Calculated properties

PBEsol+D3 predicts that Rb4Br2IClF4 in #38 (on the lattice of Cs4Br2IClF4) has a calculated smallest direct gap of 2.293 eV.
r²SCAN+D4 predicts that SrMgO2 in #152 has a calculated smallest direct gap of 4.049 eV.
BEEF-vdW predicts that Cs2GeCl5I in #107 (+0.75% biaxial strain in the (110) plane) has a calculated smallest direct gap of 1.076 eV.
hybrid DFT (HSE06) predicts that gamma-P3N5 (-2% uniaxial strain along [100]) has a calculated smallest direct gap of 4.901 eV.
DFT (r2SCAN) predicts that KRb2Cu3P2 in R-3m has a calculated smallest direct gap of 1.585 eV.
GW (G0W0 from PBE) gives Sc2AlN3 in C2/m a calculated smallest direct gap of 2.324 eV.
LC-ωPBE predicts that Be3Hg2ZnSe6 in #156 (on the lattice of Be3Hg2ZnS6) has a calculated smallest direct gap of 5.791 eV.
B3PW91 predicts that ordered Sn0.125Si0.875 in #38 (+1.5% uniaxial strain along [001]) has a calculated smallest direct gap of 1.468 eV.
r²SCAN+D3(BJ) gives CaCO3 in R32 a calculated smallest direct gap of 6.082 eV.
DFT (LDA) predicts that Na2SnTeO6 in #146 (+2% uniaxial strain along [0001], other dimensions held) has a calculated smallest direct gap of 2.660 eV.
HSE03 predicts that CaNiC2 in #38 (remark: doubtful) has a calculated smallest direct gap of 0.794 eV.
hybrid DFT (HSE06) predicts that stannite-type Cu2ZnSnS4 (+2.25% uniaxial strain along [100]) has a calculated smallest direct gap of 1.201 eV, a strain energy Es of 1.641 meV/atom and a uniaxial stress (+ tensile, − compressive) of 1.187 GPa.
hybrid DFT (HSE06) gives Cd3ZnSe2Te2 in #38 a calculated smallest direct gap of 1.353 eV.
rVV10 predicts that Al2TeS4 in #12 has a calculated smallest direct gap of 1.683 eV.
HSEsol predicts that InGa2AlO6 in R-3 (at 10 GPa) has a calculated smallest direct gap of 4.848 eV.
DD-RSH-CAM gives Al2TeSe4 in #87 (-2% uniaxial strain along [110]) a calculated smallest direct gap of 2.735 eV.